| formula | case | functional | magnetic moment per atom [μB per atom] |
|---|---|---|---|
| MnFeBr4 | isolated sheet, +2% uniaxial strain in its plane, at right angles to a shortest lattice vector | PBE | 1.5 |